## low-density amorphous InGaZnO4 (4.75 g/cm³) with an O vacancy, 168-atom model no. 3
DFT-HSE06 results
remark: a learned potential made the glass; not checked against measurements; the RPA puts such levels lower in energy
trap depth below EC of the (+2/0) level, with the energetically preferred site taken for each charge: 0.17 eV